DFT results

r2SCAN run on vacant O site with NH introduced, near the interface of amorphous HfO₂ on amorphous In₂O₃, 1.0 Å into the a-HfO₂ from interface 1 (remark: one site in one model; one charge is only metastable; the passivant doesn't stay bonded at the defect; the defect moves or rebonds away from this site; a nearby site is lower; a lower state of another sort isn't counted; includes a wider rearrangement of the stack; its depth differs with its charge; the same calculation in HSE06 missed its lab check) finished: thermodynamic charge-state transition energy (+5/+4) measured from the valence band top of amorphous In₂O₃ = 1.13 eV